DFT results

rVV10 gives Bi2OS2 in P4/nmm (biaxially strained by +3% in the (001) plane) a frequency of the lowest Γ-point optical mode (negative values denote imaginary frequencies) of -72.70 cm-1.